Calculated properties

Task: estimate the r2SCAN result for Ru₂NdP₂ (I4/mmm).
Answer: mean interband ε″ (800–2500 nm) 17

Q: What does r2SCAN give for Cu₈As (I4/mmm)?
A: The electric field gradient V_zz at As is -4.75 ×10²¹ V/m², the arsenic electric field gradient (EFG) asymmetry parameter is 0.00, the magnitude of C_Q(As) is 35.7 MHz and the As NQR frequency ν_NQR (highest line) is 17.8 MHz.